Simulation summary

[r2SCAN with semicore states] low-density non-crystalline InGaZnO4 (mass density 5.53 g/cm³), O atom (bonded to 1 Ga and 2 Zn at 1.84 to 1.97 Å), defect-free, melt-quenched sample 5 (remark: such values missed their lab check; a learned potential made the glass): quadrupole coupling C_Q of ¹⁷O = 4.47 MHz